{"compound": "As2Hf3", "space_group": "#62", "system": "(001) facet", "method": "r2SCAN", "specific surface energy [J/m²]": 1.62}
{"compound": "CdZnSn2N4", "space_group": "I-4", "system": "(123) surface", "method": "r2SCAN+rVV10", "remark": "may be polar", "specific surface energy [J/m²]": 1.84}